the gas-phase protolysis WO(NH2)3Cl + NH3 → WO(NH2)4 + HCl / ωB97X-D3(BJ) / Δ_rS(298 K, 1 bar) 0.5 J/(mol K) / ΣZPE(products) − ΣZPE(reactants) -9.3 kJ/mol
the gas-phase abstraction Cu(Me-amd) + OH → Cu(CH3NC(CH2)NCH3) + H2O, Me-amd: N,N'-dimethylacetamidinate / ωB97X-D3(BJ) / Δ_rS(298 K, 1 bar) -0.1 J/(mol K) / ΣZPE(products) − ΣZPE(reactants) -2.6 kJ/mol
gas-phase protolysis Hf(N(CH3)2)3Cp + HCOOH → Hf(N(CH3)2)2(HCOO)Cp + HN(CH3)2 / ωB97X-D3(BJ) / Δ_rS(298 K, 1 bar) -13.8 J/(mol K) / ΣZPE(products) − ΣZPE(reactants) 5.9 kJ/mol
protonolysis reaction AlH(CH3)2(g) + CH3CH2OH(g) → AlH(CH3CH2O)(CH3)(g) + CH4(g) / ωB97X-D3(BJ) / Δ_rS(298 K, 1 bar) -28.5 J/(mol K) / ΣZPE(products) − ΣZPE(reactants) 1.4 kJ/mol
gas-phase ligand exchange Co(tmeda)Cl2 + AlI3 → Co(tmeda)ClI + AlClI2, tmeda: tetramethylethylenediamine / ωB97X-D3(BJ) / Δ_rS(298 K, 1 bar) 12.3 J/(mol K) / ΣZPE(products) − ΣZPE(reactants) 0.7 kJ/mol
exchange reaction InHCl2(g) + BH3(g) → InH2Cl(g) + BH2Cl(g) / ωB97X-D3(BJ) / Δ_rS(298 K, 1 bar) 10.2 J/(mol K) / ΣZPE(products) − ΣZPE(reactants) -0.8 kJ/mol
the gas-phase protolysis AlH(CH3)2 + H2 → AlH2(CH3) + CH4 / ωB97X-D3(BJ) / Δ_rS(298 K, 1 bar) 8.8 J/(mol K) / ΣZPE(products) − ΣZPE(reactants) 14.7 kJ/mol
gas-phase reaction La(OtBu)3 + NH3 → La(NH2)(OtBu)2 + tBuOH / PBE0-D3(BJ) (remark: not checked against measurements) / ΔS_rxn at 298 K and 1 bar 44 J/(mol K)
protonolysis reaction Al(CH3)2Cl + CH3C(O)OH → Al(CH3C(O)O)(CH3)2 + HCl in the gas phase / ωB97X-D3(BJ) / Δ_rS(298 K, 1 bar) -43.7 J/(mol K) / ΣZPE(products) − ΣZPE(reactants) -10.2 kJ/mol
gas-phase oxidative addition Ir(EtCp)(CO) + HCl → IrH(EtCp)Cl(CO) / ωB97X-D3(BJ) / Δ_rS(298 K, 1 bar) -169.5 J/(mol K) / ΣZPE(products) − ΣZPE(reactants) 12.8 kJ/mol
gas-phase abstraction SiH(N(CH3)2)3 + O → Si(N(CH3)2)3 + OH / ωB97X-D3(BJ) / Δ_rS(298 K, 1 bar) 42.9 J/(mol K) / ΣZPE(products) − ΣZPE(reactants) -3.4 kJ/mol
the gas-phase oxidative addition Ru(dmbd)(CO)2 + HBr → RuH(dmbd)Br(CO)2, dmbd: 2,3-dimethylbutadiene / ωB97X-D3(BJ) (remark: the path may end in a higher isomer of the product) / Δ_rS(298 K, 1 bar) -156.0 J/(mol K) / ΣZPE(products) − ΣZPE(reactants) 11.8 kJ/mol
protonolysis reaction WCl5(g) + H2O2(g) → W(OOH)Cl4(g) + HCl(g) / ωB97X-D3(BJ) / Δ_rS(298 K, 1 bar) -14.2 J/(mol K) / ΣZPE(products) − ΣZPE(reactants) -7.6 kJ/mol
protonolysis reaction RhCl3(g) + CH3CH2OH(g) → Rh(CH3CH2O)Cl2(g) + HCl(g) / ωB97X-D3(BJ) (remark: a ground state's spin is unsure) / Δ_rS(298 K, 1 bar) -17.9 J/(mol K) / ΣZPE(products) − ΣZPE(reactants) -9.7 kJ/mol
exchange reaction RhCl(CO)2(g) + GeH4(g) → RhH(CO)2(g) + GeH3Cl(g) / ωB97X-D3(BJ) / Δ_rS(298 K, 1 bar) 22.8 J/(mol K) / ΣZPE(products) − ΣZPE(reactants) -0.6 kJ/mol
the gas-phase oxidative addition Ru(CO)4 + HF → RuHF(CO)4 / ωB97X-D3(BJ) / Δ_rS(298 K, 1 bar) -141.0 J/(mol K) / ΣZPE(products) − ΣZPE(reactants) 5.3 kJ/mol